Relaxed structures from a DFT study of the aqueous cleavage of the Ga-As bond of Ga(OH)2(H2O)-AsH2 (a cluster model of GaAs) by HF; 1 further explicit water

They can include metastable forms and fragments. Learned potentials proposed many of the starting structures.

The reactants' complex (1 As, 1 F, 1 Ga, 9 H and 4 O atoms, singlet), relaxed in B3LYP-D4 in a continuum of water:
16
pbc="F F F"
O 1.516 -1.552 -0.035
Ga -0.251 -1.07 -0.256
O -0.453 0.263 1.231
O -0.022 0.123 -1.764
As -2.164 -2.541 -0.414
F 1.523 1.889 -1.543
O 1.214 2.218 1.013
H 1.61 -2.305 0.567
H -1.349 0.627 1.323
H -0.853 0.478 -2.118
H 2.044 2.023 1.475
H -3.122 -1.396 -0.091
H -2.036 -2.945 1.053
H 0.72 0.98 -1.67
H 1.424 2.154 0.039
H 0.198 1.052 1.189

The products' complex (1 As, 1 F, 1 Ga, 9 H and 4 O atoms, singlet), relaxed in B3LYP-D4 in a continuum of water:
16
pbc="F F F"
O 1.217 0.215 2.034
Ga 1.817 0.368 0.316
O 1.716 -0.966 -0.926
O 0.945 1.907 -0.549
As -1.781 -1.516 0.45
F 3.526 0.982 0.397
O -1.359 1.285 -1.52
H 0.373 -0.259 2.079
H 0.934 -1.521 -0.784
H 0.029 1.698 -0.953
H 0.846 2.698 0.008
H -0.722 -2.61 0.457
H -2.945 -2.491 0.554
H -1.702 -1.287 1.954
H -1.302 1.046 -2.459
H -1.591 0.45 -1.058

An intermediate (1 As, 1 F, 1 Ga, 9 H and 4 O atoms, singlet), relaxed in B3LYP-D4 in a continuum of water:
16
pbc="F F F"
O 1.687 0.152 -0.011
Ga 0.429 -0.604 1.139
O -1.318 0.208 0.579
O -1.629 0.324 -1.979
As 0.715 -0.603 3.542
F 0.108 -2.213 0.305
O 0.991 0.434 -2.568
H 2.135 0.915 0.384
H -1.471 0.27 -0.432
H -2.022 -0.5 -2.306
H -1.501 1.084 0.957
H -0.789 -0.711 3.778
H 0.687 0.923 3.588
H 1.308 0.327 -1.626
H -0.685 0.318 -2.302
H 1.355 -0.325 -3.048

An intermediate (1 As, 1 F, 1 Ga, 9 H and 4 O atoms, singlet), relaxed in B3LYP-D4 in a continuum of water:
16
pbc="F F F"
O -1.218 -0.793 1.357
Ga -1.382 0.367 -0.072
O 1.448 -1.269 1.657
O -0.741 1.998 0.505
As -0.116 -0.48 -2.029
F -3.12 0.493 -0.636
O 1.934 1.468 1.111
H -1.691 -1.625 1.203
H 1.855 0.508 1.302
H -0.815 2.679 -0.181
H 1.723 -1.816 0.906
H -0.582 -1.794 -2.574
H -0.109 0.413 -3.231
H 1.337 -0.712 -1.758
H 1.012 1.732 0.888
H 0.466 -1.168 1.551
